Simulation summary

LAK on r²SCAN geometries gives an O atom (bonded to 1 In and 2 Ga; 2.91 Å from the defect) at an O vacancy holding one H (charge +1; as H on metal; the missing O was bonded to 3 In; nearest metals In at 2.0 Å, In at 2.2 Å, In at 2.3 Å, Ga at 3.2 Å and Zn at 3.6 Å) in low-density a-InGaZnO<sub>4</sub> (ρ = 4.75 g/cm³) (remark: such values missed their lab check; a learned potential made the glass) a ¹⁷O quadrupole coupling C_Q (eQV_zz/h) of 5.65 MHz. r²SCAN predicts that an O atom (bonded to 1 In, 1 Ga and 2 Zn; 3.93 Å from the defect) at an O vacancy holding one H (charge +1; as H on metal; the missing O was bonded to 1 In, 1 Ga and 2 Zn; nearest metals Zn at 1.6 Å, In at 2.0 Å, Ga at 2.5 Å, Zn at 3.1 Å and Zn at 3.3 Å) in amorphous In-Ga-Zn oxide (In:Ga:Zn = 1:1:2) (remark: such values missed their lab check; a learned potential made the glass; includes a lasting rearrangement of the glass) has a ¹⁷O quadrupole coupling C_Q (eQV_zz/h) of 2.52 MHz and an electric field gradient asymmetry parameter of 0.84.